Computed values

initially bare Pd(111), after adsorbing 11.4 O per nm² (0.79 nm² cell) was studied in r2SCAN+rVV10 (remark: a rebuilt layer, which a real surface needn't reach; from a provisional projection; its electronic state is in doubt; r2SCAN+rVV10's magnetism here may be an artefact), where its average O–Pd ICOHP of added O bonded to 3 Pd equals -3.16 eV and its average covalent bond order ICOBI between O and Pd for newly added O bonded to 3 Pd equals 0.44.